alpha-alumina in R-3c, Y(Al)–V(O) pair, spin-polarized, total moment 0 μB at charge state 0 and 1 μB at charge state -1 / HISS (remark: such values missed their lab check) / emission width at 0 K (hole capture at charge -1): 0.68 eV
interstitial H near the interface of orthorhombic Hf0.5Zr0.5O2(100) on amorphous SiO2, 1.8 Å into the amorphous SiO2 from interface 1, bonded to 1 O at charge +1, bonded to 1 Si at charge -1, Fermi level at the VBM of orthorhombic Hf0.5Zr0.5O2, against H2 molecules / HISS (remark: one site in one model; not checked against measurements) / formation energy (charge +1): -4.04 eV / formation energy (charge -1): 4.67 eV
zinc-blende ZnS, Cd(Zn), using elemental reference phases for the atomic chemical potentials / rev-vdW-DF2 with HSE06 band edges (remark: not checked against measurements) / formation energy with Fermi level in mid gap: 0.59 eV / most stable charge with Fermi level in mid gap: 0.00 e
prereaction complex for the ligand exchange WH2Cl3(g) + AlH3(g) → WH3Cl2(g) + AlH2Cl(g), 2S+1 = 2 / PBE0-D3(BJ)//ωB97X-D3(BJ) (remark: not checked against measurements; a structure keeps a stray imaginary mode; strong spin-orbit coupling is left out) / enthalpy at 298 K relative to the separated reactants: -124.2 kJ/mol
gaseous Si(tBu)F3, name: (tert-butyl)trifluorosilane / G0W0@ωB97X-D3(BJ)//ωB97X-D3(BJ) (remark: not checked against measurements) / binding energy of occupied level 12 (counted from the highest, with levels of like energy grouped): 20.2 eV / binding energy of occupied level 13 (counted from the highest, with levels of like energy grouped): 22.9 eV / binding energy of occupied level 14 (counted from the highest, with levels of like energy grouped): 26.0 eV / binding energy of occupied level 15 (counted from the highest, with levels of like energy grouped): 37.5 eV / binding energy of occupied level 16 (counted from the highest, with levels of like energy grouped): 38.3 eV
Co substituting for Cu at the Σ5 (310)[001] symmetric tilt grain boundary in θ-CuAl2, segregant areal density 2.2 nm^-2 / r²SCAN (remark: may include another fault beside the boundary) / shortest Co-Al distance: 2.32 Å / shortest Co-Cu distance: 2.35 Å / Bader charge of the Co solute: -3.56 e / expansion normal to the boundary, relative to the clean one: -0.06 Å
cuprite (cuprous oxide), Cl(O)–V(Cu) pair, energetically preferred configuration in each charge state / DD-r²SCAN (remark: not checked against measurements) / relaxation volume (charge 0): 1.5 Å³ / slope of the formation energy with tensile biaxial strain in the (001) plane (charge 0): -3 meV/% / slope of the formation energy with tensile strain under uniaxial stress along [110] (charge 0, minimum over orientations): -5 meV/% / slope of the formation energy with tensile strain under uniaxial stress along [110] (charge 0, maximum over orientations): 3 meV/%
reaction Rh(EtCp)(cod)* + O* → Rh(cyclo[C(CHCH3)CHCHCHCH])(cod)* + OH* on Rh(211), cod: 1,5-cyclooctadiene / harmonic transition-state theory on rev-vdW-DF2 (remark: this method missed its lab check on barriers; a bond is so stretched that an adsorbate may be little more than its pieces; an adsorbate's ring lies on the surface, and has nearly left its metal; the barrier may be far too high, as the path may not begin at the reactant's lowest pose) / log10 of the backward rate constant in s⁻¹ (300 °C, per site at unit coverages): -10.0
bond cleavage in CH3NH2* yielding CH3* and NH2* on the Sc/Si-terminated (010) facet of ScSi (axes chosen so that c < a < b) / optB88-vdW//rev-vdW-DF2 (remark: the same calculation in rev-vdW-DF2 missed its lab check) / activation barrier from the adsorbed reactant: 1.33 eV / energy of the transition state relative to the gas-phase reactant: 0.12 eV
bare TiN(100), surface Ti atom (bonded to 5 N, and to S of the adsorbate; level with the adsorbate-free surface's top heavy atom; one of 2 alike) beside reacted SF4 (split into FS (on Ti) and 3 × F (on Ti)), coverage 0.86 per nm² / PBEsol ΔSCF on r²SCAN+rVV10 geometries (remark: its lab check passed, but had no case like this; its calibration, in a metal, may not carry over; other products may be lower) / core-level Ti 2p3/2 binding energy (from the Fermi level, calibrated to one measured line): 454.94 eV
amorphous In-Ga-Zn oxide (In:Ga:Zn = 2:1:3), Zn atom (bonded to 4 O; 3.82 Å from the defect) at an O vacancy (charge 0; the missing O was bonded to 2 In and 1 Zn; nearest metals Zn at 1.3 Å, In at 2.1 Å, In at 2.2 Å, Ga at 2.9 Å and Ga at 3.0 Å) / r²SCAN (remark: not checked against measurements; a learned potential made the glass; with the core hole its sign may differ) / initial-state Zn 1s binding-energy shift (relative to its element's mean in the defect-free film): -0.12 eV / initial-state Zn 1s binding-energy shift (relative to the same atom without the defect): -0.01 eV
gallium arsenide (GaAs), Se(As)–V(As) pair, spin-polarized, total moment 0 μB at charge state 0 and 1 μB at charge state -1 / r²SCAN (remark: one charge is never the lowest (negative U); the same atoms are lower as another defect; it has rearranged away from the named sites; from an extrapolated curve; such values missed their lab check) / relaxation energy (charge 0, from the geometry of charge -1): 0.27 eV
GaN(10-10) with NH2 and H coadsorbed one per site on all first-layer Ga and N atoms respectively, band of the wag of NH2 bonded to Ga (mixed with the Ga-N stretch of NH2 bonded to Ga; the lower in wavenumber of 2 such; one mode per cell) at the reacting site after the step N-H* + HfCl4 → N-HfCl3* + HCl, cell covering 1.0 square nanometres / r²SCAN+rVV10 (remark: the product may have lower forms; less sure, as it couples to atoms that were held) / share of the named motion in the band: 56 %
nickel disilicide (NiSi2) in Fm-3m, vacancy-assisted Au migration, replacing silicon, with a silicon-site vacancy as its partner / r²SCAN / Bader charge of Au (in the lowest state): -0.68 e / magnetic moment of Au (in the lowest state): 0 μB / relaxation volume (in the lowest state): -6.3 Å³ / shortest Au-Ni distance (in the lowest state): 2.54 Å / shortest Au-Si distance (in the lowest state): 2.63 Å
zinc oxide (ZnO), Pd(Zn), orientation-averaged, defect charge +1, spin moment 3 μB, concentration 1·10²⁰ cm⁻³, neglecting scattering by free electrons and holes / PBEsol (partly with r²SCAN force constants) + T-matrix and Boltzmann transport (remark: the same calculation in r2SCAN missed its lab check on dopants that give free carriers; the defect's scattering is probably a little low; leaves out scattering by the defect's spin or reorientation) / reduction of the lattice thermal conductivity at 300 K: 35 % / added thermal resistivity at 300 K: 12 m K/kW
yttrium at the Σ3 (110) twist boundary in body-centered cubic molybdenum, one impurity atom per 0.84 nm² / RPBE (remark: only its sign in r2SCAN was checked against measurements) / Rice-Wang change in the work of separation per solute atom (negative if embrittling) (solute at its most stable site on either fracture surface): -2.44 eV
H-passivated diamond(111) surface, with every outermost C atom capped by one H, ordered monolayer of the alkene C8H8 (C-H* + R-CH=CH2 → C-CH2CH2R*, R = phenyl), surface density 3.65 molecules per nm², 1 in each cell / rev-vdW-DF2 (remark: this kind of calculation missed its lab check; such changes were mostly too negative) / change in work function on coating (the step in the vacuum level, with no band bending): -0.04 eV
amorphous In-Zn oxide (In:Zn = 1:2), In atom (bonded to 5 O; 3.76 Å from the defect) at interstitial H (charge -1; as a hydroxyl; nearest metals Zn at 2.5 Å, In at 2.8 Å, Zn at 2.9 Å, Zn at 3.1 Å and In at 3.1 Å) / LAK on r²SCAN geometries (remark: such values missed their lab check, which had only other elements; a learned potential made the glass; it may ionize in a larger cell; metals trap two of the electrons, and in HSE06 such forms are almost never as stable as charge +1) / quadrupole coupling C_Q of ¹¹⁵In: -160 MHz
I-substituted H/4H-SiC(000-1) (one H atop each outermost C, 9.2 H per nm² replaced), simulation cell with a 0.98 nm² cross-section parallel to the surface / r²SCAN+rVV10 (remark: from a provisional projection; on the hexagonally stacked one of this polytype's two terraces; this coverage is unstable against its neighbours, or a lower structure was missed) / mean I-C ICOHP (added I bonded to 1 C): -4.35 eV / mean I-C bond order ICOBI (added I bonded to 1 C): 0.87
bare Au(111), ordered monolayer of the alcohol C4H10O (R-OH → RO* + ½ H2, R = butyl) / optB88-vdW on rev-vdW-DF2 geometries (remark: this kind of calculation missed its lab check; without the herringbone reconstruction) / packing density with the lowest energy per molecule (out of 3.92, 4.58 and 5.49): 4.58 molecules/nm²
titanium disilicide (TiSi2) in Cmcm, W(Ti), chemical potentials bounded by the elemental phases or spontaneous vacancy formation, competing compounds not considered / PBEsol on r²SCAN geometries (remark: not checked against measurements) / solution energy (Ti-rich, W from bulk W): 1.83 eV / solution energy (Si-rich, W from bulk W): -0.19 eV
Ba-doped tetragonal (P42/nmc) Hf0.5Zr0.5O2 with Ba on 6.25% of cation sites and compensating vacancies on 3.12% of O sites, 0% biaxial strain relative to the polar phase's (001) plane, lowest-energy orientation for this phase, one Hf15Zr15Ba2O62 SQS cell / r²SCAN+rVV10 (remark: not checked against measurements; the tetragonal cell is distorted, and is tetragonal only on average) / calculated band gap (counting any defect levels): 4.38 eV
fluorinated anatase TiO2(101) at 10.3 F/nm², reaction Ti* + F* + HI(g) → TiI* + HF(g) at a top Ti atom (originally bonded to 4 O and 2 F), simulation cell with a 1.16 nm² cross-section parallel to the surface / HSE06-D3(BJ)//r²SCAN+rVV10 (remark: not checked against measurements) / reaction energy of the ligand's uptake: -0.01 eV
SiH2Cl2* → SiHCl2* + H* step on Si-terminated TaSi2(10-12) at a N(CH3)2 precoverage of 3.9 nm⁻², 1.53 nm² of surface per periodic cell / optB88-vdW//rev-vdW-DF2 (remark: the same calculation in rev-vdW-DF2 missed its lab check on clean surfaces' barriers; the layer rearranges into a higher form than its reference, and a lower one may exist; getting through the layer probably has a higher barrier; it binds differently on the clean surface) / energy of the transition state less that on the clean surface, both relative to the gas: 0.60 eV
reaction (Cp)* → cyclo[CCHCHCHCH]* + H* on Al/Cu-terminated η2-CuAl(001) (axes b < c < a) / r²SCAN+rVV10//rev-vdW-DF2 (remark: the same calculation in rev-vdW-DF2 missed its lab check) / activation barrier from the adsorbed reactant: 1.52 eV
dissociation of adsorbed SiHCl3 into adsorbed SiCl3 and adsorbed H on the Si-terminated (011) surface of PtSi (b < a < c setting) precovered with 17.7 Pt per nm², 1.58 nm² of surface per periodic cell / optB88-vdW//rev-vdW-DF2 (remark: the same calculation in rev-vdW-DF2 missed its lab check on clean surfaces' barriers; the saddle is mainly another motion than the bond's breaking) / energy of the transition state relative to the gas-phase reactant: -0.68 eV
gaseous Pb(OH)4, name: tetrahydroxolead / binary-encounter-Bethe (BEB) theory on G0W0 levels//ωB97X-D3(BJ) (remark: not checked against measurements; too low, as an outer core shell is left out) / total electron-impact ionization cross section at 12 eV: 0.0266 Å² / total electron-impact ionization cross section at 15 eV: 1.07 Å² / total electron-impact ionization cross section at 20 eV: 3.38 Å² / total electron-impact ionization cross section at 30 eV: 6.93 Å² / total electron-impact ionization cross section at 50 eV: 10.3 Å² / total electron-impact ionization cross section at 70 eV: 11.4 Å²
the gas-phase ion-pair formation e⁻ + NiCl2(tmeda) → NiCl(tmeda)⁺ + Cl⁻ + e⁻, tmeda: tetramethylethylenediamine / ωB97M-V//ωB97X-D3(BJ) (remark: not checked against measurements) / thermochemical threshold energy at 0 K: 6.17 eV
the aqueous cleavage of the Si-O bond of SiF3-OHf(OH)3 (a cluster model of a silicate of Hf) by HF with H3O⁺, 3 further explicit waters, etchant at 1 mol/L, its parts already together, associative path / PBE0-D3(BJ)/SMD//B3LYP-D4 (remark: this method missed its lab check; includes the metal's uptake of water; the metal may hold too few waters; forms with a further bridge, which can be much lower, were left out) / Gibbs energy of the reactant complex relative to the separated reactants (25 °C): -63.1 kJ/mol / Gibbs energy of the first transition state relative to the separated reactants (Si-F forms, 25 °C): -34.2 kJ/mol / Gibbs energy of the first intermediate relative to the separated reactants (adduct, 25 °C): -68.6 kJ/mol / Gibbs energy of the second transition state relative to the separated reactants (2 H transfers, 25 °C): -34.5 kJ/mol / Gibbs energy of the second intermediate relative to the separated reactants (adduct, 25 °C): -46.0 kJ/mol / Gibbs energy of the third transition state relative to the separated reactants (Si-O forms, 25 °C): -31.8 kJ/mol
amorphous In-Ga oxide (In:Ga = 2:1), O atom (of a hydroxyl; neighbours In at 2.17 Å (which has 6 O), In at 2.19 Å (6 O), In at 2.24 Å (6 O); H at 1.013 Å; 1.01 Å from the defect) at interstitial H (charge +1; as a hydroxyl; nearest metals In at 2.4 Å, In at 2.6 Å, In at 2.7 Å, In at 2.7 Å and Ga at 2.9 Å), 1 eV broadening, energy scale calibrated to ZnO's measured peak / r²SCAN with half a core hole (remark: such values missed their lab check; a learned potential made the glass) / onset of the O K-edge absorption (where the cross-section reaches 0.25 Mb): 533.19 eV / centroid of the O K-edge absorption (over 528 to 548 eV): 540.18 eV / peak energy of the O K-edge absorption (1st of 4 peaks): 534.6 eV / peak energy of the O K-edge absorption (2nd of 4 peaks): 538.2 eV / peak energy of the O K-edge absorption (3rd of 4 peaks): 541.8 eV / peak energy of the O K-edge absorption (4th of 4 peaks): 546.5 eV
monoclinic hafnium oxide, Al(Hf)–Cu(i) pair, charge +1, spin 1/2, about C1 symmetry, nucleus: O with 1 Al at 1.92 Å, 1 Cu at 1.95 Å and 2 Hf at 2.17 to 2.22 Å, 1.95 Å from the atom with the most spin / r²SCAN on HSE06 geometries / quadrupole coupling eQVzz/h of ¹⁷O: 3.49 MHz / net spin on the atom (in its Voronoi cell): 0.098 electrons
bare Co(0001) surface, C atom (bonded to H and 2 C; one of 5 alike) of intact adsorbed MgCp2, surface concentration Γ = 1.19 nm⁻² / r²SCAN ΔSCF on r²SCAN+rVV10 geometries (remark: its lab check passed, but had no case like this; partly dissociated, with a bond stretched by over 18%; at best metastable, as a reacted form is lower) / core-level C 1s binding energy (from the Fermi level, calibrated to one measured line): 284.24 eV